Calculated properties

With AM05, we obtain for rhombohedral VInO3 [R-3] a calculated band gap of 0.00 eV.
Calculations on tetragonal HfRuTiSi2 [I-4m2] (with the lattice vectors of HfRuNiSi2) with DFT (LDA) yield a N(E) within ~0.2 eV of EF of 0.510 states/eV per atom.
With DFT-HSE06, we obtain for monoclinic CaHOAt [C2/m] a volume per atom of 22.8 Å^3/atom.
Calculations on rhombohedral In7P6Sb [R3m] (+1.5% shear, axes [1-100] and [11-20]) with DFT-PBEsol yield a min. optical phonon freq. at Γ (imag. as negative) of 24.12 cm^-1.
With DFT-r2SCAN, we obtain for monoclinic LaSc5O9 [Cm] (uniaxial [010] strain of -1.6%) a calculated lowest direct bandgap of 3.801 eV.
Calculations on monoclinic BaAlSiN3 [P2_1] with DFT-PBEsol yield an effective mass of electrons of 0.54 mₑ.
Calculations on TaNb3CN [Imm2] with DFT-r2SCAN (remark: doubtful) yield an electron-phonon coupling constant λ of 1.599 and an electronic mean free path at T = 300 K of 0.929 nm.
Calculations on monoclinic RbCsAg3AuSb2 [Cm] with DFT-PBEsol (remark: without LO-TO splitting) yield a highest-frequency Γ mode without LO–TO splitting of 248 cm^-1.